Calculated properties

GFN1-xTB (tight binding) run on stage-1 LiC6, ε_biax = +3% in the (0001) plane finished: average DOS within approximately ±0.2 eV of the Fermi level = 0.207 states/eV per atom, strain energy = 51.14 meV per atom, avg. in-plane stress (+ = tension) = 30.09 GPa
PBE+D3(BJ) run on ordered HfBr1.5Cl1.5 (space group Cm), ε_biax = -1% in the (001) plane finished: average DOS within approximately ±0.2 eV of the Fermi level = 0.658 states/eV per atom, strain energy = 1.536 meV per atom, avg. in-plane stress (+ = tension) = -0.870 GPa
PBE+D3(BJ) run on ReSSe (space group R3m), on the lattice of WSSe finished: average DOS within approximately ±0.2 eV of the Fermi level = 0.940 states/eV per atom, mean Fermi speed = 2.475 10⁵ m/s
PBE+D3(BJ) run on InAlPCl (space group R3m), at the lattice parameters of AuAlPCl finished: average DOS within approximately ±0.2 eV of the Fermi level = 0.126 states/eV per atom
optB88-vdW run on TaRe (space group P4/nmm) finished: average DOS within approximately ±0.2 eV of the Fermi level = 0.661 states/eV per atom, mean Fermi speed = 3.729 10⁵ m/s
PBE run on A15 Nb3Ga (space group Pm-3n), +3% uniaxial strain along [001] finished: average DOS within approximately ±0.2 eV of the Fermi level = 1.460 states/eV per atom, strain energy = 6.997 meV per atom, σ_uniaxial (tensile > 0) = 4.848 GPa
PBEsol run on GaBNSb (space group R3m) finished: average DOS within approximately ±0.2 eV of the Fermi level = 0.140 states/eV per atom
PBE run on MnS (space group Fm-3m), at 2 GPa finished: average DOS within approximately ±0.2 eV of the Fermi level = 0.548 states/eV per atom, mean Fermi speed = 5.596 10⁵ m/s, spin polarization ratio near the Fermi energy = -11.51 %, largest on-site spin moment = 4.028 Bohr magnetons, ΔH relative to the NiAs structure type = -12.96 meV per atom [expt.: MnS (α, Fm-3m) at ambient pressure: ordered moment 5 μB (for Mn, low temperature, neutron diffraction)]